Calculated properties

When RuNa₄H₆ in R-3c is calculated with DFT (r2SCAN), the square root of the c-axis mean-square displacement (MSD) of Na at 298 K is 0.157 angstrom, the rms vibrational amplitude of sodium in a direction perpendicular to c at 298 K is 0.152 angstrom, the square root of the c-axis mean-square displacement (MSD) of Ru at 298 K is 0.101 angstrom, the rms vibrational amplitude of ruthenium in a direction perpendicular to c at 298 K is 0.101 angstrom, the square root of the c-axis mean-square displacement (MSD) of H at 298 K is 0.174 angstrom and the rms vibrational amplitude of hydrogen in a direction perpendicular to c at 298 K is 0.177 angstrom.

When Sr₆MnInB₆O₁₈ in P-1 is calculated with r2SCAN+U, the RMS atomic displacement (O, a axis, 298 K) is 0.091 angstrom, the √⟨u_b²⟩ of O at 298 K is 0.090 angstrom and the square root of the c-axis mean-square displacement (MSD) of O at 298 K is 0.093 angstrom.